m-hafnium oxide, defect pair of a Sr-for-Hf substitution and interstitial Li (Sr$_\text{Hf}$–Li$_\text{i}$), net spin 0 μB at charge +1 and 1 μB at charge 0
functional: DD-r²SCAN
remark: one charge is never the lowest (negative U); from an extrapolated curve; such values missed their lab check
relaxation energy (charge +1, from the geometry of charge 0): 2.75 eV

MgZnSe$_2$ (P$\bar{4}$m2), In-for-Mg substitution (In$_\text{Mg}$), an ordered alloy, with the pure elements as reservoirs
functional: r²SCAN+rVV10 with HSE06 band edges
remark: not checked against measurements
formation energy with Fermi level in mid gap: 1.44 eV
most stable charge with Fermi level in mid gap: 1 e

bare C54-TiSi2(001), Si atom (bonded to H and 3 N) of intact adsorbed SiH(NMe2)3, coverage 0.64 per nm²
functional: r²SCAN ΔSCF on r²SCAN+rVV10 geometries
remark: its lab check passed, but had no case like this; the thin slab distorts; the surface is metastable, as it has a lower form; the hole is probably overscreened in this small cell
core-level Si 2p3/2 binding energy (from the Fermi level, calibrated to one measured line): 102.03 eV
core-level Si 2p3/2 binding-energy shift (relative to the substrate's own line): 3.06 eV
final-state (screening) part of the Si 2p3/2 shift (relative to the substrate's own line): 1.76 eV

rutile TiO2 with 2 Sc for Ti and 1 W for Ti in 16 formula units, lowest arrangement found, stress-free, space group Cm, the ideal rutile cell's axes a ≤ b, single domain at 0 K and fixed strain
functional: PBEsol
remark: the same calculation in r2SCAN+rVV10 missed its lab check; the rutile cell can't hold a distortion that may lower it; functionals disagree on how polar it is; undoped rutile TiO2 comes out much too soft
mean static permittivity: 222
static permittivity along a: 224
static permittivity along b: 224
static permittivity along c: 218

three-step thermal ALD cycle (Ni(CH2CHCH2)Cp / Al(CH$_3$)$_2$Cl / H$_2$) depositing Ni$_2$Al$_3$ on Al-terminated Ni$_2$Al$_3$(10$\bar{1}$1), doses: 10 Pa for 2 s then 100 Pa for 10 s then 100 Pa for 10 s, with 5 s purges
functional: a mean-field microkinetic model on r²SCAN+rVV10//rev-vdW-DF2 (worse than guessing on published processes)
remark: this model missed its lab check; growth from the precursor alone may be false; the model has no sink for the precursor's carbon, so any that stays limits growth; the cycles deposit an excess of the co-reactant's metal, with solid C favoured; the co-reactant alone keeps depositing its own metal; not yet steady
net Al growth per cycle (300 °C): 4.2 atoms/nm²
net Ni growth per cycle (300 °C): 0.00 atoms/nm²

monoclinic ZrO2 (P21/c), interstitial C, net spin 1 μB at charge -3 and 0 μB at charge -4, in a metastable form at charge -3
functional: DD-r²SCAN
remark: one charge is never the lowest (negative U); the same atoms are lower as another defect; the host also self-traps holes; such values missed their lab check
emission width at 0 K (hole capture at charge -4): 0.44 eV

zincblende gallium arsenide (F$\bar{4}$3m), defect pair of a Be-for-Ga substitution and a Ga vacancy (Be$_\text{Ga}$–V$_\text{Ga}$), net spin 2 μB at charge -2 and 1 μB at charge -3
functional: HISS
remark: the pair isn't bound at some charges; this method missed its lab check
transition level above valence band (-2/-3): 0.88 eV
transition level below conduction band (-2/-3): 0.84 eV

wurtzite GaN with 16.7% Be and 16.7% Ge on the cation sublattice, stress-free, one quasi-random Ga32Be8Ge8N48 cell
functional: r2SCAN
remark: not checked against measurements
lattice constant a: 3.120 Å
lattice constant c: 5.080 Å

SiO2 on Si(001), O atom (bonded to 2 Si at 1.62 to 1.65 Å with an angle of 137°; 2.3 Å from the defect's centre; 1.9 Å into the amorphous SiO2 from the interface) at a Si dangling bond (backed by three O) with added Br (charge 0; 2.9 Å into the amorphous SiO2 from the interface) in a stack
functional: PBEsol ΔSCF on HSE06 geometries
remark: atoms' shifts narrowly missed their lab check; one small model of the interface
core-level O 1s binding-energy shift (relative to the same atom without the defect): 0.28 eV
initial-state part of the O 1s shift (relative to the same atom without the defect): 0.32 eV
final-state (screening) part of the O 1s shift (relative to the same atom without the defect): -0.04 eV

wurtzite GaN (P63mc), Sc on Ga's site next to Zn on Ga's site, charge -1, atom: Zn with 4 N at 2.02 Å, part of the defect
functional: HSE06 ΔSCF on r²SCAN geometries
remark: such values missed their lab check, which had only other elements
core-level Zn 2p binding-energy shift (relative to Zn on Ga's site at charge -1): 0.05 eV

non-crystalline Si$_3$N$_4$ with surface concentrations [NH$_2$] = 4.3 nm⁻² and [NH] = 4.3 nm⁻², etch step (*N)2(*NH)Si(OH) + H2O(g) → (*N)(*NH)Si(OH)2 + *NH (H2O breaking the Si-N back bond (to *N)), at the Si that starts bonded to O at 1.64, N at 1.71, N at 1.79 and N at 1.86 Å, whose 1.86 Å bond breaks, 1.16 nm² cell
functional: r²SCAN+rVV10
remark: one patch of a glass that a learned potential made; one site of one small amorphous model; the surface is metastable, as it has a lower form
Hirshfeld charge of the reacting Si atom (at the transition state): 0.53 e
Hirshfeld charge of the reacting O atom (at the transition state): -0.19 e
Hirshfeld charge of the reacting H atom (at the transition state): 0.13 e

pristine Cu(111), intact adsorbed C2H2, coverage 1.14 per nm²
functional: r²SCAN on r²SCAN+rVV10 geometries
work function with the adsorbate: 4.39 eV

indium phosphide (InP) (F$\bar{4}$3m), Mn substituting for In at the P core of a 30° Shockley partial, Burgers vector 1/6⟨112⟩, line along ⟨110⟩, glide plane (111), core structure: glide set, with its core atoms paired along the line, one defect per 16.7 Å of line
functional: r2SCAN
distance from Mn to its nearest atom (at the core, charge -1): 2.46 Å
Löwdin charge of Mn (at the core, charge -1): 1.10 e
Hirshfeld moment of Mn (at the core, charge -1): 4.43 μB
distance of its best site from the core's centre (charge -1): 1.9 Å
excess Voronoi volume of its best site in the clean core (charge -1): 9.8 %

amorphous Ga-Zn oxide (Ga:Zn = 2:1), Ga atom (bonded to 5 O; to 4 O without the defect; 2.85 Å from the defect) at interstitial H (charge -1; as H on metal; nearest metals Zn at 1.7 Å, Ga at 1.7 Å, Ga at 2.8 Å, Ga at 3.0 Å and Ga at 3.4 Å)
functional: HSE06 on r²SCAN geometries
remark: such values missed their lab check; a learned potential made the glass; usually not the lowest form at this charge
quadrupole coupling C_Q of ⁷¹Ga: 25.1 MHz

amorphous Ga-Zn-O with Ga:Zn = 1:2, O atom (bonded to 2 Ga and 2 Zn; 2.83 Å from the defect) at interstitial H (charge +1; as a hydroxyl; nearest metals Ga at 2.2 Å, Ga at 2.4 Å, Zn at 2.5 Å, Zn at 2.7 Å and Zn at 2.9 Å)
functional: LAK on r²SCAN geometries
remark: such values missed their lab check; a learned potential made the glass
quadrupole coupling C_Q of ¹⁷O: 2.08 MHz

reaction Ru(C6H6)(tmm)* → Ru(C6H6)* + tmm* on Ru(0001) precovered with 10.1 H per nm², 1.59 nm² cell, tmm: trimethylenemethane
functional: r²SCAN+rVV10//rev-vdW-DF2
remark: the same calculation in rev-vdW-DF2 missed its lab check on clean surfaces' barriers; the barrier may be too high, as the path starts above the reactants' lowest state; the search may have missed a lower arrangement of the layer; the path may rise further; only an estimate, as no saddle converged
activation barrier from the adsorbed reactant: 0.91 eV

Mo(CH$_2$CHCHCH$_2$)$_3$* + O* → Mo(CH$_2$CHCHCH$_2$)$_2$* + CH$_2$CHCH(CH$_2$)O* on Mo(110) (9.1 O/nm² precoverage), 1.75 nm² cell
functional: harmonic transition-state theory on rev-vdW-DF2
remark: this method missed its lab check on clean surfaces' barriers; the barrier may be too high, as the path starts above the reactants' lowest state; the layer rearranges into a higher form than its reference, and a lower one may exist; only an estimate, as no saddle converged; may be too fast, as any rise to the separated fragments isn't counted
log10 of the forward rate constant in s⁻¹ (200 °C, per site at unit coverages): -22.8
log10 of the forward rate constant in s⁻¹ (300 °C, per site at unit coverages): -16.1
log10 of the forward rate constant in s⁻¹ (400 °C, per site at unit coverages): -11.4

elementary step SiCl$_2$CH$_2$CHCH$_2$* → CH$_2$CHCH$_2$* + SiCl$_2$* on CoSi$_2$(110) with mixed Co/Si termination
functional: r²SCAN+rVV10//rev-vdW-DF2
remark: not checked against measurements
reaction energy (each species adsorbed separately): 0.52 eV

S on O's site near the interface of amorphous HfO2 on monolayer MoS2, 0.9 Å into the amorphous HfO2 from interface 2, at a site bonded to 3 Hf, Fermi level at the VBM of monolayer MoS2, against orthorhombic S8 and O2 molecules
functional: HSE06+D3(BJ)
remark: one site in one model; includes a wider rearrangement of the stack; not converged with the cell's size; not checked against measurements
formation energy (charge +4): -2.40 eV
formation energy (charge +3): -0.92 eV

Ta2N (P-31m), P migration by the interstitial mechanism, at rest P takes a site of N and pushes that atom out, at the highest saddle for diffusion within the (001) plane, P next to 6 Ta and 2 N, host Ta displaced off the lattice sites
functional: r2SCAN
Bader charge of P: -1.23 e
Bader volume of P: 15.5 Å³

Si (Fd-3m) doped with 1.56 at.% substitutional Mn (7.7×10²⁰ cm⁻³), periodic array of neutral dopants, at the undoped r2SCAN lattice, site symmetry -43m, no spin-orbit coupling
functional: r2SCAN
remark: not checked against measurements; the valence band edge is ill-defined
theoretical mean energy of the lowest majority-spin impurity band in the gap (above the valence band edge): 0.17 eV
theoretical bottom of the lowest majority-spin impurity band in the gap (above the valence band edge): 0.01 eV
theoretical top of the lowest majority-spin impurity band in the gap (above the valence band edge): 0.73 eV
filling of the lowest majority-spin impurity band in the gap: 89 %
share on Mn of the lowest majority-spin impurity band in the gap: 32 %
share on Mn's neighbors of the lowest majority-spin impurity band in the gap: 27 %

the reaction SiH2I2* → SiH2I* + I* on Si-terminated NiSi2(111) precovered with 5.2 CH2CHCH2 per nm², 1.15 nm² cell
functional: harmonic transition-state theory on r²SCAN+rVV10//rev-vdW-DF2
remark: the same calculation in rev-vdW-DF2 missed its lab check on clean surfaces' barriers; the surface itself rearranges; the layer has a lower arrangement that the search missed; the barrier may be too high, as the path starts above the reactants' lowest state; the layer rearranges into a higher form than its reference, and a lower one may exist; the search may have missed a lower arrangement of the layer; only an estimate, as no saddle converged
log10 of the forward rate constant in s⁻¹ (200 °C): -6.2
log10 of the forward rate constant in s⁻¹ (300 °C): -2.9
log10 of the forward rate constant in s⁻¹ (400 °C): -0.6
log10 of the backward rate constant in s⁻¹ (300 °C, per site at unit coverages): -7.7

amorphous In-Ga oxide (In:Ga = 3:1), In atom (bonded to 5 O at 2.05 to 2.30 Å), defect-free, quenched sample 6
functional: HSE06 on r²SCAN geometries
remark: such values missed their lab check, which had only other elements; a learned potential made the glass; the sign means little, as η is near 1
quadrupole coupling C_Q of ¹¹⁵In: -282 MHz

pristine Cu$_2$O(111), O atom (in C2F3O2; bonded to C, and to Cu of the surface) of reacted CF3COOH (split into C2F3O2 (on Cu) and H (on O)), coverage 0.81 per nm²
functional: r²SCAN on r²SCAN+rVV10 geometries
remark: another termination may be more stable; the surface is metastable, as it has a lower form; includes a rearrangement of the slab; other products may be lower
Bader charge of O (ground state): -1.20 e
Bader charge of O (with the core hole, counting its charge): -0.71 e
adsorbate's gain of Bader electrons with the core hole (which overstates the charge transfer): 0.23

molybdenum on the aluminum site near the interface of a-Al$_2$O$_3$ on a-InGaZnO$_4$, 0.6 Å into the amorphous Al2O3 from interface 2, at a site bonded to 4 O
functional: TASK
remark: one site in one model; shallow levels aren't counted; includes a wider rearrangement of the stack
stable charge with the Fermi level at the VBM of amorphous InGaZnO4: 3 e
stable charge with the Fermi level at the CBM of amorphous InGaZnO4: 1 e

cobalt (Co) (P6$_3$/mmc), in hydrostatic tension
functional: PBEsol
magnetic moment (per 2-atom cell, at 0% mean linear strain): 3.14 μB
magnetic moment (per 2-atom cell, at 0.8% mean linear strain): 3.18 μB
magnetic moment (per 2-atom cell, at 2% mean linear strain): 3.23 μB
magnetic moment (per 2-atom cell, at 4% mean linear strain): 3.32 μB
magnetic moment (per 2-atom cell, at 6% mean linear strain): 3.4 μB

pristine Pd(111), ordered monolayer of the amine C6H7N (R-NH2 → RNH2*, R = phenyl), 4.36 molecules per nm², 2 per cell
functional: BEEF-vdW on rev-vdW-DF2 geometries
remark: not checked against measurements; r2SCAN+rVV10's magnetism here may be an artefact; not every molecule is bonded to the surface
reaction energy per molecule (from the uncoated surface and the gas, negative if favourable): -0.65 eV

reaction N2* → 2 N* on Si-terminated tetragonal WSi2(112) precovered with 14.5 Si per nm², 1.24 nm² cell
functional: harmonic transition-state theory on optB88-vdW//rev-vdW-DF2
remark: the same calculation in rev-vdW-DF2 missed its lab check on clean surfaces' barriers; the surface itself rearranges; the layer rearranges into a lower form than its reference; an adsorbed state may be short-lived; the barrier may be far too high, as the path may not begin at the reactant's lowest pose; the search may have missed a lower arrangement of the layer
log10 of the forward rate constant in s⁻¹ (200 °C): -0.4
log10 of the forward rate constant in s⁻¹ (300 °C): 1.2
log10 of the forward rate constant in s⁻¹ (400 °C): 2.3

gas-phase dissociative ionization e⁻ + VHEt3 → VHEt2⁺ (rearranged) + C2H5 + 2 e⁻
functional: PBE0-D3(BJ)//ωB97X-D3(BJ)
remark: not checked against measurements; a ground state's spin is unsure
thermochemical threshold energy at 0 K: 8.35 eV

amorphous In-Ga-O with In:Ga = 2:1, O atom (bonded to 2 In and 1 Ga; 3.89 Å from the defect) at interstitial H (charge -1; as H on metal; nearest metals Ga at 1.7 Å, In at 2.2 Å, In at 2.8 Å, Ga at 2.9 Å and Ga at 3.1 Å)
functional: HSE06 on r²SCAN geometries
remark: such values missed their lab check; a learned potential made the glass; the structure isn't a minimum in HSE06; usually not the lowest form at this charge
quadrupole coupling C_Q of ¹⁷O: 5.96 MHz

polar orthorhombic Hf$_{0.5}$Zr$_{0.5}$O$_2$ (space group 29) with cation-site Zn at 3.12% and compensating O vacancies on 1.56% of the O sublattice, clamped to the polar phase's (111) plane at 0% biaxial strain, in its own lowest orientation, one quasi-random Zr16Hf15ZnO63 cell
functional: r2SCAN
remark: not checked against measurements
energy relative to the polar Pca21 film: 0.0 meV per formula unit

AlN(10$\bar{1}$0) with all outermost Al and N atoms singly capped by F and H respectively, etch step *Al + *NH2 + HBr(g) → *Al-Br + NH3(g) (HBr turning NH2 into NH3; once the site has reacted with 1 HBr), 0.93 nm² cell
functional: r²SCAN+rVV10
remark: not checked against measurements; a higher saddle may lie on the way; a lower path may exist; includes a rearrangement after desorption; includes the relief of any strain from the step before; the reference surface relaxed to a lower form; the saddle covers only a later part of the step
overall barrier (largest rise from any state to a later one, desorption included): 3.00 eV